Calculated properties

single adsorbed tungsten atom on (100)-oriented copper strained 3% in biaxial tension; RPBE (remark: not checked against measurements; the adatom is metastable, as it's lower once it enters or rearranges the surface; functionals disagree on its spin); adatom migration barrier for hopping in the most favorable direction: 0.702 eV; E<sub>exch</sub>, barrier for swapping with a top-layer atom: 0.195 eV
gaseous MgO⁺, doublet, cation of: magnesium monoxide; ωB97X-D3(BJ); Hirshfeld atomic charge of Mg: 1.29 e; Hirshfeld atomic charge of O: -0.29 e; integrated spin density on the Mg atom (Hirshfeld partitioning): 0.02; integrated spin density on the O atom (Hirshfeld partitioning): 0.98
magnesium monoxide [Fm-3m], vacancy on the magnesium sublattice (V<sub>Mg</sub>), charge +1, spin 3/2, about C2v symmetry, nucleus: Mg with 6 O at 2.01 to 2.23 Å, 2.23 Å from the atom with the most spin, mean of 3 alike; HSE06 (remark: HSE06, which gave the structure, may spread the hole too far; the isotropic part lacks core polarization); ²⁵Mg isotropic hyperfine coupling constant: 1.90 MHz; anisotropic ²⁵Mg hyperfine coupling constant b (A∥ = a + 2b): -0.27 MHz
α-quartz SiO2 [P3221], B on Si's site next to P on Si's site, in its lowest form at each charge; r2SCAN (remark: the supercell may bias an open shell's anisotropy; not checked against measurements); biaxial strain coefficient of the formation energy ((001) plane, tensile strain positive) in charge state +1, Fermi energy at the valence-band maximum: 99 meV/%; strain derivative of the defect formation energy for uniaxial stress along [100] (tensile strain positive), charge state +1, E<sub>F</sub> at the VBM, minimum over defect orientations: 27 meV/%; formation energy change per unit tensile strain under [100] uniaxial stress, highest value over orientations, q = +1, E<sub>F</sub> at the valence band maximum: 57 meV/%
the reaction CH2CHCC* → CHCHCC* + H* on Al/Ir-terminated IrAl(110); optB88-vdW//rev-vdW-DF2 (remark: the same calculation in rev-vdW-DF2 missed its lab check); forward activation barrier from the adsorbed reactant: 0.47 eV
YAl<sub>3</sub>N<sub>4</sub> (yttrium aluminum nitride) [Cm], lanthanum atom occupying an yttrium lattice site (La<sub>Y</sub>), an ordered alloy; r2SCAN with HSE06 band edges; highest stable charge state: 1 e; lowest thermodynamically stable charge state: 0.00 e
second transition state in the aqueous cleavage of the Si-H bond of Si(GeH3)3-H (a cluster model of SiGe) by HF2⁻, 3 further explicit waters, etchant at 1 mol/L, associative path; at this point: Si-H breaks and H transfer; B3LYP-D4/C-PCM; Si–H distance to the leaving group: 1.869 angstrom; unsigned wavenumber of the imaginary mode: 363 cm^-1
monoclinic hafnium(IV) oxide [P2<sub>1</sub>/c], vacancy on the hafnium sublattice (V<sub>Hf</sub>), net spin 0 μB at charge -2 and 1 μB at charge -3, in a metastable form at charge -3; r2SCAN (remark: one charge is never the lowest (negative U); one vibration describes it poorly; such values missed their lab check); effective phonon energy ħΩ in charge state -2, along the -2/-3 configuration coordinate: 64 meV; effective phonon energy ħΩ in charge state -3, along the -2/-3 configuration coordinate: 31 meV
H:In<sub>0.5</sub>Ga<sub>0.5</sub>P(001)-2×2, reaction Mg(C5H5)2(g) + H* → MgC5H5* + C5H6(g) (exchange with a surface group; the molecule's C atom bonds to the surface group's H atom, and the rest of the molecule stays on the surface) at a surface P atom, one H on each dimer, 1.28 nm² cell; RPBE//r2SCAN+rVV10 (remark: not checked against measurements; one random arrangement of the alloy); transition-state energy relative to the adsorbed state: 0.61 eV; apparent barrier referenced to separated reactants: 1.23 eV; barrier for the back reaction of the adsorbed products: 0.13 eV; effective energy barrier including the desorption step (largest climb from any state to any later state): 1.23 eV
a-Ta<sub>2</sub>O<sub>5</sub> with an OH site density of 4.7 sites/nm², reaction Ru(acac)2(CO)2 → Ru(acac)(CO)2* + acac* (Ru(acac)2(CO)2 = bis(acetylacetonato)dicarbonylruthenium), 1.27 nm² cell, gas at 10 Pa; transition-state theory on rev-vdW-DF2//r2SCAN+rVV10 (remark: this method missed its lab check on sticking probabilities; crowded by its periodic images; from a constrained structure, not a true saddle; one patch of a glass that a learned potential made; the slab has a lower form; with estimated vibrations); base-10 logarithm of the unimolecular rate constant from the adsorbed state in s⁻¹ at 250 °C: -6.0
Ge-Ge bond cleavage by aqueous HF in the GeH(SiH<sub>3</sub>)<sub>2</sub>-GeH<sub>3</sub> cluster model of SiGe, 3 further explicit waters, etchant at 1 mol/L, direct path with no adduct; r2SCAN-D4/SMD//B3LYP-D4 (remark: this method missed its lab check); free energy of the pre-reaction complex with respect to the isolated reactants at 25 °C: 28.6 kJ/mol; ΔG‡ relative to separated reactants (Ge-F forming, Ge-Ge breaking, 4 H transfers, 25 °C): 164.6 kJ/mol; free energy of the product complex with respect to the isolated reactants at 25 °C: 54.4 kJ/mol
amorphous oxide with a metal composition of In:Ga:Zn = 2:1:1, O atom (neighbours Zn at 1.91 Å (which has 3 O), Zn at 1.97 Å (4 O), In at 2.15 Å (5 O), Zn at 2.19 Å (5 O)), defect-free, quenched sample 7; HSE06 ΔSCF on r2SCAN geometries (remark: not checked against measurements; a learned potential made the glass); O 1s XPS binding energy shift vs. the mean over O atoms in the defect-free film: 0.17 eV
Ta-site Pt in amorphous Ta<sub>4</sub>N<sub>5</sub>, mean over sites; r2SCAN (remark: not checked against measurements; a learned potential made the glass); substitutional energy with respect to bulk platinum and bulk tantalum: 2.08 eV
Ga-P hydrolysis step in acidic wet etching of GaP (modeled by the Ga(OH)<sub>2</sub>(H<sub>2</sub>O)-PH<sub>2</sub> cluster) with aqueous H<sub>3</sub>O⁺, 1 further explicit water, etchant at 1 mol/L, hydrolysis; ωB97M-V/SMD//B3LYP-D4 (remark: this method missed its lab check; includes the metal's uptake of water; the metal may hold too few waters; with so few waters the separated reactants lie too high, so the etchant seems too reactive); E<sub>el</sub>(reactant complex) − E<sub>el</sub>(separated reactants): -90.0 kJ/mol; electronic energy of the first transition state relative to the separated reactants (H transfer): -6.2 kJ/mol; electronic energy of the intermediate relative to the separated reactants (with the bond whole and no new group other than water on the metal): -62.0 kJ/mol; electronic energy ΔE of the second TS (rupture of the Ga–P bond) measured from the separated reactants: -58.2 kJ/mol; product complex (PC) electronic energy relative to infinitely separated reactants: -62.2 kJ/mol
4H-carborundum, vacancy on the carbon sublattice (V<sub>C</sub>), on the quasi-cubic site of C, net spin 1 μB at charge -1 and 0 μB at charge -2; HSE06 (remark: one charge is never the lowest (negative U); this level is far from its measurements); generalized coordinate change ΔQ, charge states -1/-2: 2.57 amu^½ Å; largest shift in atomic position between the relaxed -1 and -2 charge states: 0.37 angstrom
SnO2 (P42/mnm) with Ti on 2.08% of the Sn sites (5.7×10²⁰ cm⁻³), periodic array of neutral dopants, at the undoped r2SCAN lattice; r2SCAN (remark: not checked against measurements); mean linear eigenstrain of the cell: -0.093 %; lattice strain Δc/c₀ at zero stress: -0.141 %; lattice strain ε<sub>⊥c</sub> for an unconstrained cell: -0.069 %; (Δa/a)/N<sub>dopant</sub>: -1.62 Å3; calculated E<sub>g</sub>(strained) − E<sub>g</sub>(unstrained) for the dopant-induced lattice strain alone: 0.034 eV
gaseous ZrHF⁺, doublet, cation of: fluorohydridozirconium; ωB97X-D3(BJ); ω<sub>harm</sub> (mode 1 of 3, numbered by increasing wavenumber): 435 cm^-1; ω<sub>harm</sub> (mode 2 of 3, numbered by increasing wavenumber): 757 cm^-1; ω<sub>harm</sub> (mode 3 of 3, numbered by increasing wavenumber): 1820 cm^-1
product complex for the gas-phase protonolysis reaction Pt(CH<sub>2</sub>CHCH<sub>2</sub>)<sub>2</sub> + HCl → Pt(CH<sub>2</sub>CHCH<sub>2</sub>)Cl + CH<sub>3</sub>CHCH<sub>2</sub>, singlet; ωB97M-V//ωB97X-D3(BJ) (remark: not checked against measurements); 298 K enthalpy referenced to the isolated reactants: -114.7 kJ/mol
a single Ru adatom on Rh(111) under 3% of biaxial compression; PBEsol (remark: the same calculation in r2SCAN+rVV10 missed its lab check on metal adatoms); adatom adsorption energy, E<sub>ads</sub> = E(slab+atom) − E(slab) − E(atom): -5.170 eV
gas-phase oxidative addition Ir(EtCp) + H2O → IrH(EtCp)(OH); ωB97X-D3(BJ); O–H distance in the product (broken bond): 2.44 angstrom; Mayer bond order (MBO) of the cleaved O–H bond in the product: 0.00; Ir-O distance in the product (new bond): 1.92 angstrom; Mayer bond order between the newly bonded Ir and O atoms in the product: 0.99; Ir-H distance in the product (new bond): 1.61 angstrom; Mayer bond order between the newly bonded Ir and H atoms in the product: 0.95
C<sub>2</sub>H<sub>4</sub> adsorbed on the hydroxylated (110) surface of rutile SnO<sub>2</sub> carrying 4.7 terminal and 4.7 bridging OH per nm², coverage 0.78 per nm², intact; HSE06-D3//r2SCAN+rVV10 (remark: not checked against measurements; depends on the slab's thickness); ΔE<sub>ads</sub> (negative means binding): -0.32 eV
surface dissociation step CHNH<sub>2</sub>* + * → CHNH* + H* on Si/Ti-terminated Ti<sub>5</sub>Si<sub>3</sub>(0001); optB88-vdW//rev-vdW-DF2 (remark: the same calculation in rev-vdW-DF2 missed its lab check; the program warned about an electronic state); forward activation barrier from the adsorbed reactant: 1.15 eV
GaAs:Si (F-43m, [Si] = 1.4×10²¹ cm⁻³, 6.25% of the As sublattice), periodic array of neutral dopants, at the undoped r2SCAN lattice, no spin-orbit coupling; LAK on r2SCAN geometries (remark: not checked against measurements); hole–dopant scattering potential (rms matrix element × cell volume) for states 0.78 Å⁻¹ apart and 0.29 eV from the band edge: 86 eV Å³
Ir(111): cyclo[CH<sub>2</sub>CH<sub>2</sub>CH<sub>2</sub>CHCH]* → cyclo[CH<sub>2</sub>CH<sub>2</sub>CHCHCH]* + H*; RPBE//rev-vdW-DF2 (remark: not checked against measurements); ΔE<sub>rxn</sub> (species adsorbed separately): -0.11 eV